[DFT (r2SCAN)] Ca3Pd4In7 (C2/m): average volume per atom = 22.5 Å3/atom